DFT results

With BLYP, we obtain for NaAgGaBO4 [I-4, No. 82] a mixing energy relative to Ag2GaBO4 and Na2GaBO4 in the I-4 structure of -8.837 meV per atom.